Ru (P63/mmc), cleavage through a sheet of Co on Ru sites in the (0001) plane, 1 Co per 4 primitive in-plane unit cells (planar density 3.95 × 10¹⁴ cm⁻²), electrically neutral cell, fracture plane between layers initially 2.13 Å apart by PBEsol on rescaled r2SCAN geometries (remark: not checked against measurements; may be of another magnetic state) => change in the work of rigid separation from the pure host value, per cobalt atom -0.26 eV, ideal cleavage strength (rigid separation, estimated at the opening where the r2SCAN stress peaks) 41.4 GPa, estimated change in peak cohesive stress (σ_max − σ_max,pure)/σ_max,pure at the r2SCAN peak-traction opening -1.6 %